Rh2SnSb (space group Pmc21) was studied in DFT (r2SCAN), where its E_form equals -0.56 eV per atom.
Ni3Fe4(PO4)6 (space group P-1) was studied in r²SCAN+U, where its E_form equals -2.13 eV per atom.
Within r²SCAN+rVV10, Mg4Pt2GaSi (space group P-6m2) is found to have an E_form of -0.68 eV per atom.
NdThPd6 (space group P4/mmm) was studied in DFT (r2SCAN), where its E_form equals -0.92 eV per atom.